Computed values

ethylcyclopentadienyl adlayer on the mixed Al/Ir-terminated IrAl(110) surface, 1.02 nm² surface supercell
functional: rev-vdW-DF2
work function (3.9 per nm²): 3.59 eV
mean Bader charge per adsorbate (3.9 per nm²): -0.48 e